First-principles data

- clean (0001) facet of Ru, (cyclopentadienyl)tris(dimethylamido)hafnium adsorbed, 1.01 nm² cell: r2SCAN+rVV10 (remark: crowded by its periodic images) d_min(Hf_molecule–Ru_surface) 3.00 angstrom, d_min(N_molecule–Ru_surface) 2.19 angstrom, maximum Hf-N bond strain in the molecule on adsorption 7 %, Bader charge of the adsorbate -0.03 e